AgCl2 (silver(II) chloride) [I41/amd], double counting: following, kelvin: 600 by r2SCAN+DMFT at 600 K, paramagnetic => Eg (DMFT, paramagnetic) 0.0 eV, DMFT mass renormalization 1.03